* H in place of one Al atom 4.7 Å below the Al(111) surface, H sits at the side of the vacancy, whose formation is included: rev-vdW-DF2 height of H above the clean surface's top atoms -3.24 Å, displacement of H from the lattice site 1.46 Å, distance from H to the nearest Al 1.85 Å, Bader charge of H -0.94 e, largest displacement of a host atom 0.10 Å